Compound; Space group; Case; Method; Remark; Result
MnFe2Pb3; Cmmm; -; r2SCAN; -; "density of states within about 0.2 eV of the Fermi level 0.488 states/eV per atom; spin polarisation near the Fermi level -12.73 %; shear modulus (Hill average) 33.01 GPa; Young's modulus (Hill average) 84.55 GPa; largest spin moment on one atom 3.778 μB; Poisson's ratio (Hill average) 0.281"
Mn2FeGaN; P4/mmm; -; PBEsol; doubtful: it relaxed to a cell whose proportions differ from the given one's by over 8%; "density of states within about 0.2 eV of the Fermi level 0.811 states/eV per atom; spin polarisation near the Fermi level -19.35 %; largest spin moment on one atom 1.157 μB"
Au4Ag4Ge; I4/mmm; -; r2SCAN+SOC; -; density of states within about 0.2 eV of the Fermi level 0.289 states/eV per atom
CrAs2Se6; R3; (0001) biaxial strain, ε = +2.4%; rev-vdW-DF2+SOC; -; "density of states within about 0.2 eV of the Fermi level 0.473 states/eV per atom; largest spin moment on one atom 2.391 μB; largest orbital moment on one atom, in size 0.015 μB"
TiMoCo3Pt3; P-4m2; (001) biaxial strain, ε = -2.25%; r2SCAN; -; "density of states within about 0.2 eV of the Fermi level 0.642 states/eV per atom; spin polarisation near the Fermi level -32.20 %; largest spin moment on one atom 1.744 μB"
FeNi6Ge; P4/mmm; +1.6% uniaxial strain along [001]; PBEsol; -; "density of states within about 0.2 eV of the Fermi level 0.750 states/eV per atom; spin polarisation near the Fermi level -40.46 %; largest spin moment on one atom 2.881 μB; magnetocrystalline anisotropy (positive for an easy axis) 0.011 meV/atom; magnetocrystalline anisotropy per volume (positive for an easy axis) 0.160 MJ/m³; orbital moment of the most magnetic element 0.051 μB"
Fe5Al3; Cmmm; +1.5% uniaxial deformation along [001], cell otherwise fixed; HSE06; doubtful: the cells may be in different spin or electronic states, so their differences needn't come from the stated change; "density of states within about 0.2 eV of the Fermi level 0.278 states/eV per atom; spin polarisation near the Fermi level -15.33 %; largest spin moment on one atom 2.939 μB"
ScS; P63/mmc; -; PBEsol; -; "density of states within about 0.2 eV of the Fermi level 0.586 states/eV per atom; mean Fermi velocity 4.083 10⁵ m/s; shear modulus (Hill average) 69.61 GPa; Young's modulus (Hill average) 172.4 GPa; elastic constant C11 174.5 GPa; elastic constant C12 56.66 GPa"